First-principles data

amorphous InGaZnO4 (cooled at 270 K/ps), Zn atom (bonded to 4 O; 3.09 Å from the defect) at interstitial H (charge -1; as H on metal; nearest metals Ga at 1.7 Å, In at 2.3 Å, Ga at 2.5 Å, Ga at 2.6 Å and Zn at 3.1 Å); r2SCAN (remark: such values missed their lab check; a learned potential made the glass; usually not the lowest form at this charge); ⁶⁷Zn quadrupole coupling C_Q (eQV_zz/h): 29.0 MHz; η (EFG): 0.41